{"compound": "ordered In0.875Ga0.125Se", "space_group": "R3m, rhombohedral", "system": "2D form, thickness 1 layer", "method": "r2SCAN+D3(BJ)", "computed electronic band gap [eV]": 2.02}
{"compound": "Ti2In2N", "space_group": "R-3m, rhombohedral", "system": "point defect O_i^{0}, pure-element reservoirs, 35-atom supercell", "method": "r2SCAN+D3(BJ)-ATM", "remark": "doubtful: it includes the strain energy of another functional's geometry", "energy of formation [eV]": -2.88}
{"compound": "InNH5OF4", "space_group": "P-1, triclinic", "system": "point defect V_H^{0} (site 3 of 5), supercell of 24 atoms", "method": "hybrid DFT (HSE06)", "remark": "doubtful", "computed largest gap near EF [eV]": 3.964}
{"compound": "LaIrZn", "space_group": "Imma, orthorhombic", "method": "DFT (PBEsol)", "computed electronic band gap [eV]": 0.00}
{"compound": "SrNiGa3", "space_group": "I4mm", "system": "(100) surface, 10.7 Å film", "method": "hybrid DFT (HSE06)", "remark": "doubtful", "mean density of states in a window of roughly ±0.2 eV centred on EF [states/eV per atom]": 0.442}
{"compound": "TaNb2Al9", "space_group": "C2/m, monoclinic", "method": "DFT (r2SCAN)", "minimum atomic pair distance r_min [angstrom]": 2.704}
{"compound": "TaMo2", "space_group": "I4/mmm, tetragonal", "system": "point defect Ta_Mo^{0}, Ta-rich environment, 27 atoms per supercell", "method": "hybrid DFT (HSE06)", "remark": "doubtful: it includes the strain energy of another functional's geometry", "energy of formation [eV]": -0.18}
{"compound": "RuCuAl3", "space_group": "I4mm, tetragonal", "system": "(1 1 0) surface plane, t_film = 6.6 Å", "method": "MVS", "computed electronic band gap [eV]": 0.00}
{"compound": "Rb3PtO4", "space_group": "I4/mmm, tetragonal", "method": "hybrid DFT (HSE06)", "mean density of states in a window of roughly ±0.4 eV centred on EF [states/eV per atom]": 0.635}
{"compound": "Cs2PtCl2Br2", "space_group": "Pmm2, orthorhombic", "system": "point defect O_Br, 1 in every 8 substituted", "method": "r2SCAN+D3(BJ)", "total spin moment per cell [μ_B]": 1, "highest spin moment of any atom [μ_B]": 0.537}
{"compound": "RhAl4Ge", "space_group": "I41/amd, tetragonal", "method": "DFT (r2SCAN)", "unit-cell parameter a [angstrom]": 5.967, "c lattice constant [angstrom]": 11.76, "volumetric mass density [g cm⁻³]": 4.495, "⟨dNN⟩ [angstrom]": 2.522, "minimum atomic pair distance r_min [angstrom]": 2.496}
{"compound": "GaAlPSb", "space_group": "P3m1, trigonal", "system": "point defect V_Al^{0} (next to 1 P and 3 Sb), pure-element reservoirs, 48-atom supercell", "method": "TM", "remark": "doubtful: it includes the strain energy of another functional's geometry", "energy of formation [eV]": 1.82}
{"compound": "CaRu6P4", "space_group": "P-6m2, hexagonal", "system": "point defect V_Ru^{0} (4-fold site), supercell of 33 atoms", "method": "DFT (PBEsol)", "remark": "doubtful: the average over energy may be far from the value at the Fermi level itself, and can even change the other way", "mean density of states in a window of roughly ±0.4 eV centred on EF [states/eV per atom]": 0.571}
{"compound": "CrB2", "space_group": "P63/mmc, hexagonal", "system": "point defect B_i^{0}, Cr-rich environment, 48 atoms per supercell", "method": "DFT (r2SCAN)", "energy of formation [eV]": 2.17}
{"compound": "Cd4S3Se", "space_group": "P3m1", "system": "neutral Cd vacancy (site 2 of 4), 32-atom cell, from the pure elements", "method": "DFT (PBEsol)", "energy of formation [eV]": 3.31}
{"compound": "MnIr3", "space_group": "I4/mmm, tetragonal", "system": "point defect Mg_Mn, 1 in every 8 substituted", "method": "DFT (r2SCAN)", "mean density of states in a window of roughly ±0.4 eV centred on EF [states/eV per atom]": 0.777, "spin polarization P close to the Fermi level [%]": 1.88, "total spin moment per cell [μ_B]": 3.073, "highest spin moment of any atom [μ_B]": 3.596}
{"compound": "Au5Cu", "space_group": "P-62m", "system": "(10-10) surface, 17.0 Å film", "method": "HSEsol", "remark": "doubtful: it includes the strain energy of another functional's geometry", "surface energy [J/m2]": 1.24}
{"compound": "Zr6CN2", "space_group": "P-31m, trigonal", "system": "point defect V_N^{0}, supercell of 27 atoms", "method": "hybrid DFT (HSE06)", "mean density of states in a window of roughly ±0.4 eV centred on EF [states/eV per atom]": 0.613}
{"compound": "CdSiP2", "space_group": "I-42d", "system": "neutral P-on-Si antisite, 40-atom cell", "method": "DFT (r2SCAN)", "total spin moment per cell [μ_B]": 0.991, "highest spin moment of any atom [μ_B]": 0.114}
{"compound": "Mg12Zn2AlGa", "space_group": "P4/mmm, tetragonal", "method": "OFR2", "atomic volume [Å³/atom]": 19.6}
{"compound": "In2Al6AsPSb6", "space_group": "Cm, monoclinic", "method": "SevenNet-0 (machine-learned potential)", "Hill-averaged shear modulus GH [GPa]": 17.00, "E_Hill [GPa]": 45.78, "largest normal-mode wavenumber at the simulation cell's Brillouin-zone center [cm-1]": 340.6, "ΔH_mix relative to InAl3AsSb3 (Pm) and InAl3PSb3 (Pm) [meV per atom]": 0.238, "νH": 0.346, "Vickers hardness HV from an empirical formula [GPa]": 2.567}
{"compound": "EuCl2", "space_group": "Pnma, orthorhombic", "system": "(0 1 0) surface plane, t_film = 8.8 Å", "method": "hybrid DFT (HSE06)", "electron affinity χ [eV]": 2.00}
{"compound": "Sc3Zr", "space_group": "P4/mmm, tetragonal", "system": "(1 1 0) surface plane, t_film = 9.0 Å", "method": "HSEsol", "E_vac − EF [eV]": 2.83}
{"compound": "V4W", "space_group": "R-3m, rhombohedral", "system": "(11-20) surface plane, t_film = 8.5 Å", "method": "mTASK", "computed electronic band gap [eV]": 0.00}